{"formula": "AgCrTe2", "sg": "R3m, No. 160", "xc": "LDA", "maximum spin magnetic moment on a single atom [Bohr magnetons]": 3.433}
{"formula": "rock-salt TiN", "sg": "Fm-3m", "case": "+2% biaxial strain in the (110) plane", "xc": "PBE", "D(E) averaged from about 0.2 eV below to about 0.2 eV above E_F [states/eV per atom]": 0.445, "Fermi-surface average of v_F [10⁵ m/s]": 6.704, "elastic strain energy [meV/atom]": 13.00, "average in-plane stress (σ_xx + σ_yy)/2 (tensile > 0) [GPa]": 10.66}
{"formula": "TaWMo", "sg": "P3m1, No. 156", "xc": "optB88-vdW", "mean atomic volume [Å3/atom]": 16.6}
{"formula": "beta-silicon nitride", "sg": "P63/m, No. 176", "xc": "PBE+D3(BJ)", "electron effective mass m* [m0]": 0.50, "experiment": "Si3N4 (amorphous): electron mass = 0.5 m_e (film, approximate value)"}